Simulation summary

Li₃Y₂InF₁₂ (P2/c, #13)
functional: r2SCAN
heat of formation: -3.67 eV atom⁻¹

CoGa₂O₅ (Pnnm, #58)
functional: r2SCAN+U
heat of formation: -1.54 eV atom⁻¹

AgSbTe₃ (P1̄, #2)
functional: r2SCAN+rVV10
heat of formation: -0.08 eV atom⁻¹

Ge₂TeS₆ (C2, #5)
functional: r2SCAN+rVV10
heat of formation: -0.24 eV atom⁻¹

ScMnB4 (Pbam)
functional: r2SCAN
heat of formation: -0.71 eV atom⁻¹

YBiSnO₆ (P2/c, #13)
functional: r2SCAN+rVV10
heat of formation: -2.17 eV atom⁻¹

CuZn₂O₃ (Imm2, #44)
functional: r2SCAN
heat of formation: -1.21 eV atom⁻¹

Ga3WN5 (P21)
functional: r2SCAN
heat of formation: -0.49 eV atom⁻¹

SrPtF₆ (R3̄m, #166)
functional: r2SCAN
heat of formation: -2.62 eV atom⁻¹

alpha-Ni2P2O7 (P21/c)
functional: r2SCAN+U
heat of formation: -2.10 eV atom⁻¹

Be3Te8SeO16F12 (P1)
functional: HSE06+D3
heat of formation: -1.66 eV atom⁻¹

InTiF₄ (Pnna, #52)
functional: r2SCAN+U
heat of formation: -3.08 eV atom⁻¹

Li₂Ni₅MnO₈ (P4₁22, #91)
functional: r2SCAN+U
heat of formation: -1.56 eV atom⁻¹

Be4SiN4 (P-43m)
functional: r2SCAN
heat of formation: -1.17 eV atom⁻¹

WMo₃N₆ (P6̄2m, #189)
functional: r2SCAN
heat of formation: -0.51 eV atom⁻¹

YScFe₂Si₂ (P4/nmm, #129)
functional: r2SCAN
heat of formation: -0.57 eV atom⁻¹

Mo₃CoP₄ (P6₃/mmc, #194)
functional: r2SCAN+rVV10
heat of formation: -0.68 eV atom⁻¹

K4BN2Cl (P21/c)
functional: r2SCAN
heat of formation: -0.94 eV atom⁻¹

Zn₃VO₅ (Pca2₁, #29)
functional: r2SCAN+U
heat of formation: -1.95 eV atom⁻¹

Zr5GaBi2 (P4/mmm)
functional: r2SCAN+rVV10
heat of formation: -0.31 eV atom⁻¹

V₆BiP (F4₁32, #210)
functional: r2SCAN
heat of formation: -0.29 eV atom⁻¹

Cu₃PdSbSe₅ (P2₁2₁2₁, #19)
functional: r2SCAN+rVV10
heat of formation: -0.26 eV atom⁻¹

SrCuC (P1̄, #2)
functional: r2SCAN
heat of formation: -0.05 eV atom⁻¹

Li₄AgNiO₃ (P4/mmm, #123)
functional: r2SCAN
heat of formation: -1.42 eV atom⁻¹